Relaxed structures from a DFT study of interstitial O near the interface of Al2SiO5 on GaN(0001)

They can include metastable forms and reference structures, such as a clean host or a free molecule. Learned potentials proposed many of the starting structures, and made any amorphous part.

A periodic cell (Al30Ga75H4N75O77Si15, net moment 2 μB), relaxed in r2SCAN:
276
Lattice="11.4785 0 0 -0.4415 11.47 0 0.5053 -0.5656 23.5528" pbc="T T T"
N 0.975 10.149 0.048
N 3.578 0.914 0.052
N 0.454 1.676 0.08
N 2.694 3.946 0.124
N 8.078 5.551 0.098
N 10.257 7.841 0.067
N 7.2 8.627 0.086
N 9.364 10.872 0.094
Ga 8.442 0.72 0.516
Ga 5.367 1.507 0.521
Ga 7.562 3.734 0.563
Ga 4.503 4.522 0.615
Ga 9.87 6.022 0.644
O 1.98 6.934 0.629
Ga 5.816 9.855 0.598
Ga 2.781 10.555 0.635
Ga 2.237 2.171 0.714
Ga 10.666 3.014 0.659
Ga 6.713 6.825 0.651
Ga 3.765 7.539 0.726
Ga 0.576 8.322 0.658
Ga 8.923 9.078 0.737
Ga -0.348 11.386 0.733
Ga 1.406 5.159 0.81
N 8.463 0.684 2.498
N 5.388 1.447 2.501
N 7.594 3.738 2.533
N 2.291 2.177 2.64
N 10.678 2.976 2.608
N 4.506 4.5 2.588
N 9.831 6.035 2.602
N 6.733 6.804 2.608
N 0.548 8.339 2.624
N 5.838 9.889 2.559
N 2.751 10.608 2.59
N 1.413 5.222 2.728
N 3.687 7.574 2.676
N 8.941 9.096 2.657
N -0.352 11.379 2.652
Ga 6.712 0.192 3.193
Ga 3.639 0.915 3.225
Ga 8.903 2.461 3.191
Ga 5.833 3.226 3.188
Ga 8.052 5.521 3.207
Ga 1.889 7.051 3.22
Ga 7.153 8.594 3.227
Ga 9.345 10.893 3.241
Ga 0.52 1.697 3.271
Ga 2.766 3.962 3.271
Ga 11.116 4.747 3.284
Ga 4.979 6.27 3.251
Ga 10.273 7.817 3.26
Ga 4.088 9.362 3.253
Ga 0.99 10.108 3.266
N 8.923 2.458 5.149
N 5.838 3.224 5.146
N 6.721 0.18 5.154
N 3.632 0.926 5.182
N 0.536 1.692 5.217
N 2.757 3.972 5.214
N 11.131 4.749 5.217
N 8.049 5.52 5.165
N 4.96 6.275 5.192
N 1.871 7.058 5.192
N 10.265 7.825 5.207
N 7.155 8.592 5.18
N 4.075 9.36 5.2
N 0.988 10.121 5.213
N 9.363 10.888 5.188
Ga 8.483 0.686 5.813
Ga 5.393 1.45 5.8
Ga 2.309 2.196 5.845
Ga 10.683 2.966 5.821
Ga 7.601 3.732 5.788
Ga 4.521 4.497 5.817
Ga 1.434 5.269 5.809
Ga 9.813 6.036 5.81
Ga 6.719 6.798 5.802
Ga 3.642 7.562 5.814
Ga 0.56 8.334 5.841
Ga 8.925 9.098 5.815
Ga 5.836 9.867 5.822
Ga 11.57 -0.094 5.85
Ga 2.751 10.619 5.853
N 5.385 1.458 7.746
N 7.604 3.729 7.741
N 9.829 6.036 7.748
N 6.712 6.796 7.747
N 11.564 -0.099 7.814
N 8.498 0.684 7.763
N 2.304 2.196 7.808
N 10.696 2.969 7.766
N 4.509 4.505 7.761
N 1.437 5.27 7.76
N 3.649 7.56 7.761
N 0.569 8.355 7.797
N 8.931 9.093 7.767
N 5.831 9.867 7.771
N 2.748 10.614 7.811
Ga 8.053 5.529 8.333
Ga 6.719 0.194 8.366
Ga 3.644 0.92 8.43
Ga 0.522 1.69 8.417
Ga 8.935 2.469 8.396
Ga 5.828 3.24 8.385
Ga 2.752 4 8.406
Ga 11.153 4.756 8.371
Ga 4.949 6.28 8.417
Ga 1.893 7.054 8.398
Ga 10.275 7.823 8.379
Ga 7.16 8.578 8.385
Ga 4.071 9.324 8.443
Ga 9.348 10.863 8.445
Ga 0.99 10.136 8.486
N 6.714 0.223 10.287
N 5.821 3.258 10.328
N 11.167 4.752 10.322
N 8.073 5.544 10.257
N 1.902 7.051 10.328
N 10.307 7.811 10.314
N 7.147 8.566 10.321
N 3.644 0.917 10.394
N 0.505 1.688 10.379
N 8.948 2.485 10.354
N 2.743 4.003 10.373
N 4.944 6.259 10.373
N 4.071 9.299 10.395
N 9.31 10.851 10.425
N 0.982 10.173 10.498
Ga 2.292 2.204 10.895
Ga 7.601 3.791 10.871
Ga 9.832 6.038 10.866
Ga 6.72 6.778 10.909
Ga 0.584 8.321 10.936
Ga 5.846 9.879 10.909
Ga 8.442 0.708 10.982
Ga 5.408 1.46 10.955
Ga 10.699 3.002 10.986
Ga 4.506 4.505 11.042
Ga 1.435 5.299 10.958
Ga 8.911 9.012 11.029
Ga 11.488 -0.07 11.063
Ga 3.643 7.522 11.117
Ga 2.817 10.596 11.121
H 9.022 8.631 12.503
O 6.024 10.328 12.619
O 7.573 3.833 12.719
O 9.789 5.669 12.712
O 6.848 6.421 12.697
O 0.976 8.197 12.735
O 8.354 1.087 12.847
O 5.465 1.808 12.816
O 2.246 2.088 12.758
O 11.092 0.371 12.914
O 11.104 3.155 12.888
O 4.185 4.156 12.906
O 1.187 5.46 12.855
O 3.582 7.087 12.897
O 3.341 10.523 12.883
Al 7.12 2.261 13.424
Al 0.621 1.778 13.512
Al 11.146 4.832 13.479
Al 8.189 5.435 13.519
Al 3.877 2.247 13.602
Al 2.162 6.656 13.778
Al 9.515 0.189 13.9
O 8.156 10.098 14.014
Si 6.471 10.083 14.107
Si 0.572 8.842 14.16
Al 6.372 7.062 14.306
Si 4.308 4.771 14.429
O 1.362 10.221 14.413
Si 2.891 10.831 14.381
O 10.515 8.906 14.467
O 8.149 7.057 14.629
O 3.465 0.931 14.694
O 5.954 8.665 14.661
O 5.579 5.61 14.848
O 8.709 4.5 14.916
Al 8.86 8.651 14.857
O 1.168 7.556 15.049
O 7.133 2.408 15.093
O 4.126 3.261 15.131
O 2.953 5.485 15.051
O 6.503 -0.263 15.158
O 0.783 1.729 15.18
O 11.169 5.25 15.244
O 9.723 0.761 15.481
O 3.58 10.294 15.828
Si 9.752 4.763 16.04
Al 0.083 6.764 16.38
O 8.66 9.269 16.425
Al 1.074 0.877 16.587
Si 6.693 2.449 16.585
Al 5.655 -0.386 16.654
Al 3.693 2.354 16.706
O 5.338 1.509 16.839
O 0.768 10.621 16.827
O 10.085 3.376 16.869
O 1.701 3.507 16.95
Al 2.746 4.971 16.881
Al 9.495 1.368 17.029
O 9.728 6.119 16.975
O 6.587 3.896 17.232
O 1.51 6.195 17.248
O 2.704 1.004 17.318
O 11.19 8.167 17.358
Al 2.678 10.68 17.365
O 7.781 1.616 17.543
O 4.007 6.643 17.521
Al 11.677 3.253 17.732
O 3.977 3.862 17.721
O 6.777 6.781 17.736
Si 8.166 9.713 17.84
O 6.55 10.138 17.76
O 11.303 1.403 17.894
Si 0.413 9.453 17.911
Al 2.511 7.376 18.138
O 2.059 9.089 18.096
O 4.227 10.818 18.203
O 9.369 -0.266 18.26
Al 8.478 6.747 18.262
Si 5.359 6.912 18.465
Al 5.522 4.084 18.591
O 8.479 8.464 18.83
O 11.302 4.079 19.203
O 4.987 8.308 19.226
Al 5.44 10.064 19.218
O 11.298 10.224 19.164
Al 10.768 0.149 19.263
O 8.833 5.316 19.303
Al 7.517 1.73 19.395
O 9.139 2.543 19.477
O 5.35 5.607 19.522
O 6.178 2.828 19.648
Si 9.748 4.088 19.711
O 2.147 6.812 19.672
O 7.037 0.084 19.964
O 10.685 0.891 20.916
Si 2.505 6.376 21.113
O 5.303 10.032 21.1
O 11.453 5.969 21.25
O 1.747 -0.368 21.333
O 1.398 2.6 21.345
O 10.088 3.769 21.336
O 9.307 7.363 21.349
O 2.88 9.04 21.266
O 7.629 1.955 21.36
O 4.58 2.709 21.423
O 2.27 4.787 21.352
O 6.306 7.534 21.377
O 11.545 8.763 21.396
O 7.994 9.894 21.358
Al 9.413 2.11 21.547
Si 6.224 2.956 21.519
O 6.707 4.495 21.499
Al 5.683 5.89 21.512
O 4.044 6.673 21.513
Si 6.704 10.83 21.493
Al 0.41 4.271 21.591
Al 4.573 8.454 21.582
Al 7.875 8.188 21.744
Al 0.834 1.002 21.773
Al 3.012 3.253 21.831
Si 10.825 7.336 21.833
Si 1.461 9.563 21.809
N 1.635 7.217 22.317
H 4.017 0.337 22.585
H 8.559 5.008 22.631
H 9.89 10.223 22.628
N 7.143 -0.335 23.277
N 9.45 1.926 23.447
N 6.299 2.702 23.43
N 11.706 4.208 23.543
N 5.49 5.718 23.549
N 4.581 8.722 23.532

A periodic cell (Al30Ga75H4N75O77Si15, charge +2), relaxed in r2SCAN:
276
Lattice="11.4785 0 0 -0.4415 11.47 0 0.5053 -0.5656 23.5528" pbc="T T T"
N 8.183 5.519 0.035
N 1.028 10.186 0.029
N 9.43 10.917 0.042
N 3.604 0.985 0.054
N 0.461 1.683 0.06
N 2.66 3.882 0.115
N 10.319 7.865 0.058
N 5.208 6.865 0.342
Ga 8.5 0.746 0.471
Ga 5.442 1.425 0.489
Ga 7.603 3.727 0.539
N 4.348 5.979 0.459
Ga 3.485 7.792 0.463
Ga 5.942 9.819 0.511
Ga 1.504 5.322 0.646
Ga 9.965 6.016 0.625
Ga 7.061 6.945 0.595
Ga 2.814 10.667 0.618
Ga 2.2 2.162 0.728
Ga 10.704 3.029 0.652
Ga 4.443 4.142 0.723
Ga 0.568 8.405 0.673
Ga 8.968 9.143 0.653
Ga -0.319 11.409 0.714
N 8.497 0.696 2.464
N 5.423 1.431 2.484
N 7.622 3.745 2.515
N 5.875 9.863 2.506
N 2.301 2.189 2.649
N 10.714 2.996 2.597
N 4.523 4.449 2.648
N 1.48 5.317 2.598
N 9.862 6.051 2.573
N 6.783 6.815 2.567
O 3.619 7.626 2.58
N 0.597 8.357 2.6
N 8.976 9.113 2.6
N 2.775 10.626 2.572
N -0.325 11.387 2.633
Ga 6.753 0.179 3.167
Ga 3.668 0.943 3.228
Ga 8.936 2.47 3.181
Ga 5.891 3.19 3.214
Ga 11.169 4.774 3.232
Ga 8.091 5.513 3.203
Ga 5.042 6.238 3.183
Ga 10.283 7.837 3.235
Ga 7.199 8.606 3.21
Ga 4.136 9.439 3.224
Ga 9.369 10.902 3.223
Ga 0.532 1.704 3.276
Ga 2.744 3.984 3.266
Ga 1.84 7.065 3.282
Ga 1.016 10.139 3.266
N 6.735 0.173 5.129
N 8.938 2.462 5.136
N 4.959 6.294 5.113
N 3.647 0.929 5.178
N 0.544 1.696 5.213
N 5.856 3.219 5.157
N 2.746 3.986 5.199
N 11.158 4.763 5.173
N 8.062 5.521 5.152
N 1.886 7.068 5.193
N 10.28 7.831 5.178
N 7.174 8.591 5.157
N 4.089 9.351 5.152
N 0.999 10.124 5.202
N 9.374 10.889 5.169
Ga 11.575 -0.088 5.846
Ga 8.493 0.688 5.805
Ga 5.412 1.439 5.807
Ga 2.316 2.198 5.842
Ga 10.695 2.977 5.81
Ga 7.62 3.731 5.794
Ga 4.524 4.501 5.79
Ga 1.437 5.27 5.832
Ga 9.829 6.041 5.796
Ga 6.729 6.803 5.784
Ga 3.66 7.568 5.813
Ga 8.937 9.101 5.811
Ga 5.858 9.865 5.811
Ga 2.763 10.62 5.846
Ga 0.556 8.348 5.85
N 5.39 1.443 7.749
N 7.605 3.725 7.74
N 4.502 4.505 7.736
N 9.824 6.035 7.735
N 6.7 6.792 7.729
N 3.643 7.554 7.747
N 11.563 -0.101 7.8
N 8.489 0.682 7.752
N 2.304 2.191 7.8
N 10.694 2.969 7.758
N 1.432 5.273 7.768
N 0.555 8.345 7.794
N 8.926 9.088 7.759
N 5.833 9.859 7.756
N 2.747 10.6 7.801
Ga 8.045 5.526 8.33
Ga 6.721 0.178 8.384
Ga 3.643 0.912 8.42
Ga 0.52 1.685 8.415
Ga 8.932 2.46 8.399
Ga 5.823 3.237 8.372
Ga 2.747 3.992 8.407
Ga 11.142 4.755 8.377
Ga 4.941 6.273 8.419
Ga 1.883 7.058 8.412
Ga 10.258 7.819 8.394
Ga 7.157 8.571 8.393
Ga 4.08 9.316 8.436
Ga 9.343 10.865 8.43
Ga 0.975 10.125 8.476
N 6.708 0.195 10.319
N 5.799 3.248 10.315
N 11.146 4.746 10.322
N 8.049 5.531 10.256
N 1.871 7.056 10.344
N 10.266 7.805 10.336
N 7.138 8.553 10.336
N 3.634 0.897 10.386
N 0.496 1.672 10.383
N 8.932 2.47 10.364
N 2.717 3.98 10.375
N 4.915 6.249 10.376
N 4.072 9.283 10.38
N 9.296 10.858 10.389
N 0.946 10.146 10.482
Ga 5.399 1.452 10.941
Ga 2.282 2.175 10.909
Ga 7.579 3.775 10.87
Ga 9.805 6.024 10.876
Ga 6.697 6.763 10.915
Ga 8.442 0.693 11.002
Ga 10.688 2.991 10.977
Ga 4.481 4.488 11.038
Ga 1.416 5.291 10.961
Ga 0.543 8.309 10.969
Ga 8.895 9.036 11.039
Ga 5.834 9.859 10.956
Ga 11.459 -0.087 11.059
Ga 3.618 7.52 11.127
Ga 2.781 10.566 11.05
H 9.038 8.928 12.558
O 7.549 3.787 12.72
O 9.756 5.653 12.721
O 6.793 6.375 12.703
O 6.011 10.204 12.7
O 5.46 1.779 12.81
O 2.248 1.925 12.781
O 1.149 5.461 12.847
O 0.784 8.151 12.811
O 3.146 10.308 12.827
O 11.02 0.323 12.924
O 8.329 0.993 12.896
O 11.11 3.128 12.878
O 4.108 4.107 12.88
O 3.494 7.105 12.908
Al 7.114 2.217 13.432
Al 0.575 1.72 13.494
Al 11.125 4.807 13.474
Al 8.152 5.403 13.521
Al 3.868 2.158 13.607
Al 2.059 6.702 13.786
Al 9.468 0.086 13.972
Si 0.382 8.817 14.233
Si 6.35 9.988 14.228
Al 6.264 6.973 14.315
O 8.039 10.032 14.331
Si 2.681 10.682 14.287
Si 4.157 4.724 14.4
O 1.088 10.284 14.357
O 3.713 0.704 14.662
O 8.037 6.969 14.678
O 10.356 8.834 14.679
O 5.45 5.523 14.842
O 5.848 8.559 14.761
O 8.714 4.425 14.872
O 2.841 5.503 15.041
O 7.112 2.284 15.118
O 3.909 3.212 15.096
O 1.078 7.583 15.132
Al 8.707 8.536 15.104
O 6.313 -0.344 15.236
O 0.837 1.678 15.155
O 11.197 5.186 15.248
O 9.811 0.645 15.56
O 3.24 10.085 15.737
Si 9.763 4.695 15.987
Al 4.948 0.003 16.175
Al 0.888 0.703 16.515
Al 11.518 6.743 16.48
Si 6.624 2.443 16.593
O 5.147 1.696 16.811
Al 3.384 2.497 16.764
O 10.08 3.298 16.797
O 8.574 8.76 16.825
O 1.747 3.496 16.91
Al 2.715 5.096 16.878
O 9.709 6.076 16.892
O 0.599 10.468 16.906
Al 9.422 1.337 17.06
O 2.586 0.9 17.156
O 6.574 3.926 17.175
Al 2.48 10.529 17.334
O 1.441 6.197 17.424
O 3.862 6.639 17.435
O 7.713 1.651 17.603
Al 11.684 3.208 17.643
O 6.73 6.898 17.598
O 11.082 8.047 17.598
O 3.908 3.96 17.72
O 11.292 1.375 17.895
O 4.13 10.818 17.924
Al 8.472 6.818 18.091
Si 0.297 9.363 18.088
Si 8.182 9.617 18.133
Si 5.275 6.975 18.227
O 1.95 9.039 18.249
O 6.681 10.094 18.183
O 9.436 -0.358 18.252
Al 2.461 7.333 18.402
Al 5.472 4.11 18.488
O 11.338 4.231 18.994
Al 5.21 9.971 18.998
O 4.746 8.268 19.073
O 8.816 5.385 19.22
O 8.439 8.329 19.201
Al 10.754 0.179 19.303
O 5.33 5.69 19.313
O 11.211 10.188 19.317
Al 7.574 2.04 19.448
O 9.252 2.651 19.383
Si 9.832 4.208 19.599
O 6.12 3 19.666
O 2.254 6.928 20.017
O 7.516 0.56 20.37
O 5.466 10.14 20.841
O 10.699 0.995 20.907
Al 5.583 6.103 21.01
Al 8.092 8.178 21.113
O 10.268 3.918 21.219
O 6.393 7.626 21.171
O 1.735 -0.313 21.294
O 1.457 2.612 21.301
O 9.513 7.188 21.289
O 2.985 9.194 21.288
O 8.162 9.909 21.276
O 7.769 2.76 21.353
O 2.48 4.743 21.386
O 0.324 8.646 21.442
Si 6.881 10.855 21.43
Al 9.462 2.277 21.507
O 4.616 2.417 21.465
O 0.49 6.071 21.488
Si 2.425 6.379 21.51
Al 4.643 8.626 21.546
Si 6.145 3.073 21.571
Al 0.563 4.252 21.616
O 4.097 6.822 21.642
Al 0.83 1.049 21.759
Al 3.111 3.165 21.815
O 6.044 4.672 21.755
Si 1.56 9.661 21.8
Si 10.974 7.316 21.865
H 4.061 0.446 22.586
H 8.701 4.988 22.567
H 9.922 10.279 22.576
N 7.234 -0.365 23.222
N 9.493 1.959 23.403
N 6.352 2.639 23.445
N 2.278 6.605 23.385
N 11.768 4.193 23.532
N 7.836 8.107 23.468
N 4.644 8.927 23.471

A periodic cell (Al30Ga75H4N75O77Si15, charge +2), relaxed in r2SCAN:
276
Lattice="11.4785 0 0 -0.4415 11.47 0 0.5053 -0.5656 23.5528" pbc="T T T"
N 8.169 5.53 0.049
N 10.305 7.853 0.044
N 1.047 10.174 0.014
N 9.429 10.889 0.049
N 3.612 0.978 0.058
N 0.479 1.685 0.064
N 2.734 3.921 0.101
Ga 3.416 7.905 0.054
Ga 8.518 0.745 0.488
Ga 5.446 1.415 0.504
Ga 7.595 3.727 0.535
N 5.299 5.981 0.499
Ga 5.949 9.837 0.515
Ga 10.707 3.03 0.647
Ga 9.956 6.003 0.629
Ga 6.966 6.92 0.615
Ga 8.937 9.106 0.649
Ga 2.833 10.661 0.615
Ga 2.231 2.188 0.719
Ga 1.548 5.333 0.655
N 4.133 6.358 0.69
Ga 0.548 8.403 0.675
Ga -0.307 11.401 0.709
Ga 4.504 4.204 0.784
N 8.504 0.685 2.471
N 5.43 1.414 2.492
N 7.619 3.733 2.516
N 5.873 9.852 2.504
N 2.307 2.179 2.642
N 10.716 2.987 2.592
N 1.486 5.309 2.603
N 9.861 6.038 2.575
N 6.766 6.806 2.587
N 0.608 8.335 2.595
N 8.974 9.095 2.594
N 2.793 10.598 2.563
N -0.315 11.37 2.627
N 4.526 4.421 2.695
O 3.66 7.586 2.818
Ga 6.756 0.163 3.174
Ga 3.673 0.924 3.226
Ga 8.938 2.464 3.184
Ga 5.893 3.173 3.236
Ga 11.177 4.767 3.231
Ga 8.083 5.506 3.203
Ga 5.021 6.228 3.236
Ga 10.289 7.822 3.236
Ga 7.196 8.591 3.218
Ga 4.141 9.398 3.249
Ga 9.376 10.885 3.219
Ga 0.538 1.692 3.267
Ga 2.749 3.97 3.28
Ga 1.873 7.053 3.3
Ga 1.028 10.12 3.261
N 6.742 0.159 5.135
N 8.943 2.451 5.139
N 3.649 0.918 5.178
N 0.548 1.683 5.207
N 5.863 3.199 5.177
N 2.746 3.974 5.214
N 11.161 4.751 5.174
N 8.066 5.508 5.156
N 4.972 6.267 5.168
N 1.878 7.053 5.219
N 10.281 7.821 5.179
N 7.175 8.579 5.165
N 4.098 9.352 5.184
N 1.006 10.11 5.199
N 9.378 10.875 5.167
Ga 11.58 -0.101 5.84
Ga 8.499 0.677 5.805
Ga 5.416 1.422 5.813
Ga 2.317 2.185 5.843
Ga 10.7 2.966 5.808
Ga 7.625 3.72 5.801
Ga 4.528 4.481 5.809
Ga 1.437 5.259 5.843
Ga 9.832 6.029 5.796
Ga 6.736 6.788 5.801
Ga 3.662 7.555 5.817
Ga 8.939 9.089 5.812
Ga 5.863 9.855 5.825
Ga 0.558 8.335 5.856
Ga 2.766 10.61 5.855
N 7.608 3.715 7.749
N 9.827 6.026 7.739
N 6.707 6.783 7.746
N 11.565 -0.111 7.799
N 8.492 0.672 7.754
N 5.393 1.43 7.756
N 2.305 2.178 7.804
N 10.697 2.959 7.76
N 4.503 4.489 7.755
N 1.433 5.261 7.78
N 3.644 7.544 7.758
N 0.555 8.337 7.802
N 8.929 9.078 7.763
N 5.84 9.849 7.771
N 2.746 10.592 7.811
Ga 8.05 5.516 8.337
Ga 6.726 0.169 8.391
Ga 3.644 0.902 8.424
Ga 0.522 1.674 8.415
Ga 8.935 2.45 8.4
Ga 5.826 3.223 8.378
Ga 2.747 3.98 8.412
Ga 11.143 4.745 8.38
Ga 4.943 6.263 8.421
Ga 1.886 7.049 8.414
Ga 10.26 7.809 8.396
Ga 7.162 8.562 8.402
Ga 4.082 9.305 8.439
Ga 9.346 10.856 8.43
Ga 0.975 10.117 8.478
N 6.71 0.188 10.327
N 5.802 3.237 10.323
N 11.146 4.739 10.328
N 8.051 5.522 10.264
N 1.873 7.048 10.35
N 10.266 7.798 10.342
N 7.142 8.545 10.346
N 3.636 0.89 10.39
N 0.496 1.663 10.386
N 8.933 2.461 10.368
N 2.717 3.971 10.381
N 4.917 6.241 10.38
N 4.074 9.276 10.385
N 9.297 10.851 10.393
N 0.945 10.14 10.487
Ga 5.4 1.443 10.947
Ga 2.282 2.167 10.907
Ga 7.581 3.766 10.873
Ga 9.805 6.018 10.879
Ga 6.697 6.755 10.916
Ga 8.444 0.686 11.005
Ga 10.688 2.984 10.976
Ga 4.482 4.48 11.035
Ga 1.417 5.283 10.961
Ga 0.545 8.301 10.967
Ga 8.898 9.029 11.044
Ga 5.836 9.851 10.958
Ga 2.782 10.559 11.045
Ga 11.459 -0.094 11.061
Ga 3.622 7.512 11.127
H 9.047 8.927 12.565
O 7.547 3.784 12.725
O 9.753 5.652 12.727
O 6.788 6.372 12.707
O 6.013 10.189 12.704
O 5.458 1.777 12.817
O 2.246 1.922 12.781
O 0.789 8.145 12.813
O 3.142 10.309 12.825
O 11.016 0.323 12.928
O 8.325 0.992 12.903
O 11.106 3.127 12.879
O 4.107 4.106 12.883
O 1.151 5.458 12.851
O 3.501 7.104 12.913
Al 7.111 2.215 13.439
Al 0.573 1.721 13.49
Al 11.124 4.806 13.471
Al 8.147 5.399 13.521
Al 3.863 2.165 13.602
Al 2.055 6.71 13.777
Al 9.468 0.093 13.977
Si 0.38 8.815 14.23
Si 6.35 9.989 14.233
Al 6.258 6.974 14.314
O 8.041 10.038 14.342
O 1.075 10.288 14.349
Si 2.669 10.684 14.279
Si 4.153 4.728 14.399
O 3.711 0.706 14.659
O 8.031 6.965 14.682
O 10.357 8.812 14.687
O 5.445 5.525 14.849
O 5.856 8.561 14.777
O 8.701 4.425 14.879
O 2.839 5.512 15.044
O 7.115 2.283 15.127
O 3.894 3.217 15.094
O 1.083 7.589 15.134
Al 8.702 8.532 15.097
O 6.307 -0.337 15.229
O 0.839 1.69 15.151
O 11.187 5.192 15.246
O 9.815 0.653 15.567
O 3.226 10.087 15.727
Si 9.754 4.698 15.987
Al 4.928 0.027 16.14
Al 0.875 0.719 16.513
Al 11.499 6.75 16.46
Si 6.621 2.452 16.599
O 5.139 1.711 16.806
Al 3.377 2.51 16.762
O 10.075 3.304 16.799
O 8.582 8.746 16.824
O 1.738 3.499 16.919
Al 2.697 5.098 16.862
O 9.7 6.083 16.889
O 0.585 10.482 16.9
Al 9.417 1.349 17.064
O 2.58 0.91 17.151
O 6.577 3.938 17.178
Al 2.472 10.543 17.32
O 1.423 6.192 17.405
O 3.853 6.721 17.463
O 7.706 1.658 17.616
O 6.711 6.932 17.628
O 11.09 8.049 17.599
Al 11.674 3.218 17.655
O 3.906 3.995 17.696
O 11.291 1.388 17.901
O 4.129 10.832 17.894
Al 8.466 6.836 18.082
Si 0.287 9.378 18.081
Si 8.196 9.63 18.116
O 6.7 10.131 18.143
O 9.448 -0.351 18.241
O 1.943 9.059 18.241
Si 5.261 7.016 18.269
Al 2.404 7.343 18.37
Al 5.464 4.125 18.482
O 11.331 4.25 18.998
Al 5.235 10.03 18.956
O 8.811 5.405 19.224
O 4.79 8.319 19.172
O 8.434 8.35 19.194
Al 10.756 0.189 19.307
O 5.307 5.703 19.321
O 11.199 10.187 19.317
O 9.249 2.674 19.378
Al 7.572 2.086 19.455
O 6.084 2.989 19.649
Si 9.828 4.228 19.612
O 2.258 6.952 19.992
O 7.693 0.642 20.467
O 5.523 10.237 20.781
O 10.704 1.006 20.903
Al 5.563 6.096 21.015
O 6.393 7.613 21.145
Al 8.091 8.171 21.082
O 10.261 3.907 21.225
O 3.004 9.238 21.241
O 1.711 -0.32 21.287
O 1.47 2.606 21.313
O 7.751 2.887 21.342
O 2.479 4.733 21.339
O 9.513 7.196 21.274
O 8.175 9.891 21.293
O 0.468 6.049 21.432
O 0.356 8.616 21.429
Al 4.683 8.683 21.363
O 4.606 2.344 21.451
Al 9.418 2.259 21.489
Si 2.331 6.355 21.465
Si 6.936 10.886 21.451
Si 6.111 3.046 21.61
Al 0.553 4.221 21.624
O 4.077 6.846 21.64
Al 0.827 1.049 21.765
Al 3.135 3.167 21.806
O 5.874 4.641 21.781
Si 1.573 9.66 21.783
Si 10.972 7.308 21.856
H 4.082 0.448 22.59
H 8.697 4.994 22.581
H 9.918 10.263 22.581
N 7.256 -0.366 23.235
N 2.202 6.614 23.3
N 4.7 8.984 23.347
N 9.489 1.954 23.391
N 6.346 2.605 23.437
N 11.789 4.197 23.536
N 7.78 8.06 23.471
